Relaxed structures from a DFT study of interstitial F near the interface of amorphous HfO2 on amorphous InGaZnO4

They can include metastable forms and reference structures, such as a clean host or a free molecule. Learned potentials proposed many of the starting structures, and made any amorphous part.

A periodic cell (FGa40Hf80In40O320Zn40, charge -1), relaxed in HSE06:
521
Lattice="11 11 0 -11 11 0 0 0 26.3517" pbc="T T T"
O -4.94 8.433 0.112
O 6.06 8.44 0.068
O -3.085 12.099 0.068
O 7.924 12.097 0.051
In -9.29 9.348 0.249
In 1.704 9.34 0.24
O 4.339 5.787 0.338
O 4.354 16.749 0.423
O -5.812 11.115 0.504
O 5.203 11.115 0.472
O 3.437 8.331 0.615
Ga 0.827 4.322 0.725
O -7.571 8.31 0.655
Ga 0.854 15.315 0.705
O -0.649 5.593 0.848
In -1.385 2.084 0.948
In -1.367 13.071 0.927
O -0.597 16.605 0.859
Zn 5.23 13.046 1.005
O 0.195 7.957 1.132
Zn -5.805 13.027 1.067
O 0.179 18.966 1.119
Zn 6.966 7.484 1.531
O -3.326 9.809 1.522
O 7.678 9.797 1.49
O -3.775 16.436 1.548
Zn -4.044 7.479 1.585
O -3.814 5.42 1.66
In -6.168 9.589 1.839
In 4.865 9.586 1.798
O -10.288 10.292 1.848
In -1.295 9.517 1.885
O 0.743 10.294 1.851
In 1.909 12.023 1.926
In -1.309 20.475 1.874
O 0.701 2.796 1.974
O 1.812 5.359 1.965
In -9.119 12.032 1.986
O 0.748 13.801 1.961
O 1.839 16.343 1.969
In 3.605 6.673 2.082
Zn -3.726 11.613 2.111
Zn 7.262 11.596 2.075
Ga -2 5.506 2.216
O 3.652 13.153 2.219
Ga -1.997 16.489 2.191
In 3.613 17.622 2.173
O -2.242 7.442 2.321
O -7.366 13.152 2.307
O -2.251 18.415 2.324
O 6.592 13.421 2.389
Ga 0.637 17.741 2.446
Ga 0.656 6.77 2.49
O -4.405 13.461 2.472
O -1.762 3.676 2.645
O -1.736 14.658 2.594
Zn -4.892 15.29 2.648
O 5.36 7.775 2.728
O -1.739 11.877 2.671
O 9.205 11.902 2.711
O -5.672 7.749 2.766
O -7.824 10.425 2.845
O 3.224 10.436 2.81
Zn 3.045 3.859 2.936
Zn 2.993 14.801 2.894
Zn 6.204 15.229 2.894
O 2.011 7.827 3.1
O 1.971 18.81 3.082
O 4.533 5.125 3.224
O -5.154 10.84 3.412
O 5.872 10.823 3.413
O 4.531 15.93 3.471
O -0.536 5.921 3.63
Ga -9.402 9.588 3.574
Ga 1.665 9.607 3.592
O -0.538 16.901 3.619
Zn 4.254 11.915 3.719
In 0.119 3.833 3.801
Zn -6.787 11.899 3.819
Zn -2.845 13.519 3.816
Zn 8.154 13.455 3.839
In 0.12 14.825 3.781
O -0.69 9.245 3.924
O -0.777 20.236 3.927
O -9.866 11.512 4.105
O 1.248 11.539 4.099
O -3.363 5.938 4.513
In -1.929 7.584 4.523
O -3.357 16.795 4.482
In -1.947 18.514 4.522
O 2.018 4.011 4.573
In 5.764 6.974 4.623
In -0.792 11.336 4.594
In 10.122 11.305 4.605
O 2.015 15.016 4.558
In -5.261 7.122 4.718
Ga -4.199 10.325 4.893
Ga 6.797 10.265 4.881
O 3.672 6.774 5.028
O 7.2 8.513 4.974
O -3.785 8.576 4.986
F -5.988 14.377 5.023
O 3.633 17.819 4.981
O 6.8 14.218 5.074
O -0.79 2.617 5.199
O -2.772 11.454 5.225
O -0.589 13.543 5.203
O 8.138 11.559 5.276
O -9.065 9.317 5.44
O 2.078 9.389 5.448
O 3.735 12.678 5.404
O -7.437 12.33 5.548
In 3.617 4.804 5.646
O -3.463 13.933 5.563
In 3.616 15.824 5.57
Ga -3.755 4.787 5.894
Ga -3.707 15.68 5.949
In 2.003 11.6 6.11
Zn 5.429 13.111 6.072
Ga 3.005 7.985 6.187
In -9.142 11.441 6.159
Ga 2.964 18.992 6.181
O -5.381 5.585 6.309
O -5.076 11.082 6.335
O -5.296 16.584 6.322
O 5.948 11.017 6.356
Zn -5.929 13.003 6.427
O -1.106 7.478 6.458
O -0.029 10.715 6.504
O -1.136 18.447 6.464
O -0.144 21.673 6.53
O -6.288 8.461 6.723
O 4.702 8.45 6.828
Zn 0.377 8.769 6.757
Zn 0.323 19.72 6.784
Ga -3.258 12.268 6.878
Ga -0.325 14.044 6.948
Ga -0.397 3.007 6.957
Ga 7.7 11.923 7.101
O 0.045 4.722 7.44
O -2.698 4.888 7.406
O 1.777 7.393 7.407
O 0.06 15.766 7.437
O 1.787 18.41 7.448
Ga -6.176 10.135 7.472
Ga 4.837 10.119 7.526
O -2.735 15.961 7.536
O 3.243 4.456 7.642
Ga -1.25 6.067 7.579
O 1.004 12.897 7.63
O 3.273 15.497 7.585
Ga -1.27 17.072 7.636
O 0.916 1.85 7.67
Zn 5.587 6.933 7.717
Zn -5.462 6.967 7.713
O -7.947 10.58 7.745
O 3.109 10.728 7.733
O 6.439 13.2 7.723
O -1.854 2.141 7.765
O -4.646 13.247 7.818
O -1.794 13.24 7.785
O -2.672 10.77 8.046
Zn 1.707 5.585 8.134
O 8.41 10.583 8.143
Zn 1.723 16.59 8.127
In -0.701 11.377 8.402
In 10.346 11.364 8.483
O -3.838 7.342 8.667
O 7.164 7.297 8.752
O 0.563 9.537 8.837
In -3.223 3.438 8.918
O 0.54 20.522 8.879
In -3.228 14.463 8.971
O -5.349 10.373 9.073
O 5.704 10.411 9.096
Zn 2.009 2.232 9.18
In -3.471 9.274 9.191
Zn 2.021 13.231 9.189
Ga 4.178 4.517 9.313
O 4.494 6.418 9.265
O -0.766 6.643 9.323
In 7.512 9.195 9.328
Ga -8.672 9.942 9.321
Ga 2.331 9.996 9.27
Ga 4.203 15.532 9.26
O 4.496 17.432 9.256
O -0.779 17.661 9.37
Zn -5.477 12.355 9.488
Zn 5.477 12.39 9.472
O -7.094 13.657 9.58
O 3.925 13.689 9.578
Ga -0.13 8.317 10.044
O 3.597 8.899 10.013
O 6.103 15.495 9.988
O 2.383 5.385 10.147
O -7.398 8.873 10.075
O -4.933 15.473 10.072
O 2.389 16.39 10.136
Ga -0.146 19.316 10.104
O -8.864 11.442 10.315
O 2.17 11.458 10.319
O -3.823 12.97 10.337
O 7.15 12.969 10.302
O -0.905 11.902 10.383
O 10.051 11.919 10.438
In -4.678 6.632 10.516
Ga 3.139 7.131 10.541
O -1.754 9.024 10.547
O -2.023 3.952 10.608
In 6.296 6.59 10.57
Ga 3.141 18.115 10.567
O -1.763 20.018 10.644
O -2.022 14.964 10.664
Ga -1.395 5.673 10.778
Ga -1.41 16.688 10.822
O 1.334 2.736 10.968
O 1.351 13.747 10.969
O 1.357 7.886 11.055
O -4.496 8.788 11.072
O 6.436 8.771 11.135
Ga -6.082 9.829 11.103
Ga 4.872 9.85 11.107
O 1.358 18.893 11.089
O -5.957 11.656 11.336
O 5.035 11.672 11.344
In -2.655 11.682 11.376
In 8.279 11.677 11.391
Zn 0.637 11.618 11.55
Zn 0.624 0.625 11.57
O -2.846 6.426 11.595
In -7.62 12.821 11.578
In 3.384 12.851 11.595
Ga 1.692 4.388 11.655
Zn -4.236 14.356 11.737
Zn 6.785 14.388 11.691
Ga 1.688 15.402 11.653
O -2.857 17.439 11.651
O -0.028 5.185 11.904
O -6.45 6.728 11.87
O 4.521 6.727 11.888
O -0.016 16.217 11.923
O 3.481 3.897 12.166
O 3.47 14.918 12.187
In -1.15 3.236 12.466
In -2.454 8.449 12.48
In -1.151 14.249 12.503
O 0.282 9.957 12.562
In -2.443 19.455 12.577
O 0.275 20.958 12.577
O -6.745 9.419 12.803
O 4.182 9.405 12.78
Ga 4.443 5.214 12.898
Ga 1.027 8.326 12.937
O -3.073 13.168 12.924
O 7.927 13.184 12.903
Ga 4.465 16.226 12.889
O -2.884 10.508 13.012
O 8.046 10.517 13.034
Ga 1.035 19.332 12.966
O -0.226 1.581 13.217
O -0.238 12.565 13.196
O -4.832 15.533 13.186
O 6.183 15.531 13.16
O -0.638 7.482 13.322
O -8.355 12.026 13.341
O 2.638 12.031 13.338
O 1.988 6.71 13.439
O -0.629 18.495 13.372
Zn -5.467 8.268 13.514
Zn 5.498 8.264 13.467
O 1.997 17.706 13.455
O 1.169 3.934 13.601
O 1.139 14.918 13.605
Zn -3.244 5.807 13.712
Zn -3.266 16.816 13.735
O -3.763 7.642 13.823
O 7.201 7.652 13.866
Zn -0.761 10.716 13.932
O -1.619 4.61 13.989
Zn 10.286 10.735 13.969
O -1.629 15.626 14.005
Hf 0.207 5.741 14.115
Zn 3.246 10.325 14.145
Hf 0.218 16.738 14.132
Zn -7.722 10.33 14.151
Hf 1.434 2.137 14.468
Hf 1.417 13.118 14.469
Hf -3.581 11.985 14.636
Hf 7.42 11.981 14.632
O 4.238 5.521 14.723
O 1.822 8.861 14.741
O 4.26 16.532 14.717
O 1.849 19.866 14.74
O -5.346 13.27 15.095
O 5.654 13.272 15.087
Hf 2.972 7.156 15.254
O -6.282 8.215 15.342
O 4.701 8.22 15.316
Hf 2.986 18.152 15.265
O -2.046 10.894 15.393
O 8.966 10.898 15.389
Hf -5.343 15.25 15.409
Hf 5.669 15.25 15.402
O -10.328 11.326 15.515
O 0.661 11.325 15.51
O -3.656 5.207 15.673
O -4.918 10.84 15.73
O 6.085 10.844 15.723
O -2.567 13.369 15.72
O 8.442 13.369 15.717
O -3.669 16.214 15.697
O 1.635 5.685 15.814
O 2.869 13.62 15.847
O 1.648 16.678 15.824
O 0.111 2.797 15.945
O -0.806 6.023 15.905
O -8.119 13.625 15.856
O 0.089 13.8 15.939
O -0.799 17.023 15.919
O -7.654 10.746 16.063
O 3.341 10.746 16.051
Hf -1.816 4.281 16.192
Hf -1.815 15.279 16.197
Hf -6.475 12.268 16.539
Hf 4.52 12.265 16.526
Hf -0.993 1.167 16.569
Hf -1.001 12.16 16.564
Hf 1.31 9.746 16.707
Hf -9.675 9.751 16.716
Hf -5.154 9.048 16.787
Hf 5.842 9.04 16.758
O -3.485 8.044 16.935
O 7.522 8.061 16.926
O 2.404 7.868 17.13
O -0.195 8.265 17.127
O 2.407 18.869 17.136
O -0.186 19.273 17.126
O -5.62 15.291 17.345
O 5.393 15.305 17.34
Hf 0.596 6.418 17.432
Hf 0.602 17.424 17.438
Hf 1.766 3.355 17.484
Hf 1.765 14.36 17.475
O -0.115 4.349 17.649
O -0.113 15.349 17.652
O -0.513 10.607 17.802
O 10.495 10.616 17.807
O -5.898 7.425 17.927
O 5.105 7.418 17.902
O -2.688 4.624 17.959
O -5.14 12.484 18.049
O 5.855 12.486 18.036
O -2.688 15.612 17.96
Hf -1.956 8.756 18.13
Hf -4.247 17.11 18.141
Hf -1.951 19.766 18.125
Hf -4.25 6.115 18.153
O -1.661 1.979 18.294
O 2.257 10.275 18.345
O -1.669 12.967 18.289
O -7.523 13.284 18.267
O 3.476 13.291 18.255
O -8.739 10.275 18.361
O 2.104 5.155 18.542
O -5.895 9.941 18.52
O 5.108 9.935 18.497
O -3.044 10.397 18.55
O 2.108 16.155 18.546
O 7.97 10.412 18.55
O 1.039 1.999 18.677
O 1.037 12.997 18.661
Hf -7.447 8.516 19.021
Hf 3.551 8.514 18.998
O -2.869 7.193 19.203
Hf -5.774 14.224 19.159
Hf 5.224 14.224 19.151
O -2.861 18.189 19.186
Hf -1.162 3.766 19.297
O -0.41 6.148 19.313
Hf -1.162 14.75 19.29
O -0.396 17.158 19.31
Hf -1.314 11.396 19.634
Hf 9.692 11.41 19.638
O -5.154 5.301 19.702
O 1.672 7.783 19.677
Hf -4.679 11.263 19.745
Hf 6.323 11.263 19.731
Hf -8.431 11.853 19.693
Hf 2.564 11.853 19.676
O -5.155 16.302 19.691
O 1.681 18.783 19.692
O -1.014 9.004 19.955
O -1.007 19.999 19.953
O -4.154 13.523 20.186
O 6.843 13.521 20.174
Hf 1.379 5.778 20.358
O -6.43 12.285 20.378
O 4.565 12.286 20.361
Hf 1.383 16.773 20.363
O -2.356 4.767 20.527
O -2.351 15.765 20.511
O 4.263 7.604 20.638
O -7.986 9.938 20.619
O 3.009 9.935 20.6
O -10.457 11.178 20.613
O 0.542 11.174 20.604
O -1.265 2.189 20.735
O 0.421 4.049 20.726
O -6.728 7.609 20.662
O -1.26 13.175 20.718
O 0.416 15.047 20.724
O -6.821 14.838 20.793
O 4.176 14.841 20.787
Hf -1.744 6.67 20.907
O -2.884 11.171 20.912
O 8.117 11.182 20.907
Hf -1.733 17.67 20.888
Hf 0.808 9.132 21.016
Hf 0.804 20.133 21.03
O -5.001 9.929 21.439
O 6.002 9.927 21.419
O -8.713 13.009 21.397
O 2.28 13.007 21.379
Hf 4.668 5.736 21.582
Hf 4.674 16.733 21.588
Hf -3.472 3.568 21.743
O 0.157 7.038 21.727
Hf -3.463 14.579 21.742
O 0.164 18.035 21.735
O -3.055 18.832 21.845
Hf 0.393 2.245 21.875
O -3.076 7.826 21.862
Hf 0.388 13.236 21.866
O 2.544 5.944 21.965
O 2.552 16.939 21.971
Hf 4.195 9.244 22.233
O -4.492 5.23 22.284
Hf -6.804 9.244 22.258
Hf -6.859 13.347 22.329
Hf 4.134 13.343 22.313
O -4.489 16.236 22.265
Hf -3.089 9.771 22.376
Hf 7.918 9.781 22.367
O 2.078 8.704 22.585
O -0.923 9.556 22.562
O 2.088 19.7 22.594
O -0.911 20.561 22.557
O -2.06 5.624 22.848
O 4.061 11.248 22.828
O -2.053 16.605 22.821
O -6.935 11.247 22.856
O 6.173 13.449 22.889
O -4.807 13.45 22.912
O -5.909 7.411 23.089
O 5.089 7.41 23.056
O -2.245 2.871 23.2
O 4.152 4.292 23.207
O -2.202 13.851 23.16
O 4.149 15.296 23.205
Hf 1.523 6.98 23.426
O 0.612 11.815 23.444
Hf 1.546 17.972 23.43
O 0.612 0.821 23.453
O 0.419 3.394 23.529
O 0.443 14.392 23.518
Hf -3.735 17.742 23.539
Hf -3.756 6.743 23.565
O -2.469 11.129 24.002
O 8.524 11.12 24.001
O -3.745 8.794 24.105
O 7.252 8.787 24.08
Hf -1.301 4.416 24.315
O -7.742 13.124 24.304
O 3.259 13.117 24.285
Hf -1.285 15.408 24.288
Hf -0.581 10.402 24.36
Hf 10.41 10.41 24.363
O -7.024 9.295 24.501
O 3.979 9.295 24.461
Hf -3.582 12.941 24.513
Hf 7.361 12.993 24.548
O 0.089 6.031 24.572
O 2.949 6.374 24.649
O -4.863 11.333 24.61
O 6.135 11.336 24.58
O 0.11 17.017 24.557
O 2.96 17.363 24.685
O -5.093 16.891 24.844
O -5.121 5.876 24.887
O 0.623 8.637 24.887
Hf -6.862 11.263 24.888
Hf 4.14 11.254 24.861
O 0.636 19.634 24.887
Hf 1.2 2.053 25.012
Hf 1.214 13.057 24.992
Hf 3.947 4.376 25.173
O -2.515 6.414 25.236
Hf 3.983 15.38 25.167
O -2.48 17.394 25.203
Hf 4.59 7.447 25.261
Hf -6.423 7.452 25.316
O -2.813 14.639 25.428
O -2.823 3.672 25.477
Hf -3.707 10.033 25.804
Hf 7.299 10.04 25.764
O 5.525 14.116 25.764
Hf -0.822 18.272 25.826
O -0.185 0.771 25.916
O -0.307 3.308 25.927
Hf -0.842 7.272 25.854
O -1.686 9.256 25.884
O -0.175 11.776 25.907
O -5.531 14.156 25.863
O -0.295 14.315 25.916
O -1.69 20.236 25.858
O 2.21 3.705 25.998
O 2.238 14.7 25.984
O -8.605 11.398 26.141
O 2.398 11.388 26.114
Zn -4.192 15.777 26.143
Zn -4.192 4.81 26.228
